DFT results

r2SCAN+rVV10 run on polar orthorhombic (Pca21) Hf₀.₅Zr₀.₅O₂ with Pb on 9.38% of the cation sites and compensating vacancies on 4.69% of the O sites, fully relaxed, one Zr₁₅Hf₁₄Pb₃O₆₁ SQS, uniform shift-across (SA) switching path through Pbcm, O passing through the cation planes finished: mean travel of the anions relative to the cations = 0.661 Å, effective charge of an anion over its travel = -2.09 e
r2SCAN+rVV10//rev-vdW-DF2 run on N(CH₃)₃ transfer from adsorbed AlH₃(N(CH₃)₃) to the Ir(111) surface (leaving adsorbed AlH₃) (remark: the same calculation in rev-vdW-DF2 missed its lab check; it probably has a faster way to split; only an estimate, as no saddle converged) finished: activation barrier from the adsorbed reactant = 2.00 eV, energy of the transition state relative to the gas-phase reactant = -3.29 eV
hybrid DFT (HSE06) run on α-Al2O3 (R-3c), vacancy of Al, charge +2, spin 3/2, about C1 symmetry, nucleus: Al with 6 O at 1.82 to 2.00 Å, 3.49 Å from the atom with the most spin (remark: a lower, rearranged state exists; the state is in doubt) finished: net spin on the atom (in its Voronoi cell) = -0.008 electrons, net s spin on the atom (in its PAW sphere) = -0.003 electrons, net p spin on the atom (in its PAW sphere) = -0.005 electrons, net d spin on the atom (in its PAW sphere) = -0.001 electrons
ωB97X-V run on transition state for the gas-phase silylation reaction MoCl₅ + SiH₄ → Mo(SiH₃)Cl₄ + HCl, on the S = 1/2 spin surface finished: H-Cl distance (forming bond) = 1.58 Å, H-Cl Mayer bond order (forming bond) = 0.39